First-principles data

According to r²SCAN, F on O's site next to interstitial H in β-Ga2O3 [C2/m] (charge 0, on the O site with 3 Ga at 1.84 to 1.94 Å) has a net atomic charge from Bader analysis for one Ga atom 3.0 Å from the center of the defect of 2.02 e, a net atomic charge from Bader analysis for one O atom 3.3 Å from the center of the defect of -1.30 e, an average Bader charge of 2 O atoms 3.5 Å from the defect center of -1.31 e, a net atomic charge from Bader analysis for one O atom 3.6 Å from the center of the defect of -1.30 e and a net atomic charge from Bader analysis for one Ga atom 4.2 Å from the center of the defect of 1.99 e.
At the r²SCAN level, an interstitial H atom neighboring an interstitial H atom in cubic GaAs (q = 0) shows an average Bader charge of 4 Ga atoms 2.5 Å from the defect center of 0.68 e, an average Bader charge of 4 As atoms 2.8 Å from the defect center of -0.66 e, an average Bader charge of 2 As atoms 2.9 Å from the defect center of -0.66 e and an average Bader charge of 4 Ga atoms 4.7 Å from the defect center of 0.67 e.